Calculated properties

AgZnNbO₄ (I-4), (001)-plane biaxial strain: +1.5%, cell clamped out of plane / HSE / calculated E_gap 3.7 eV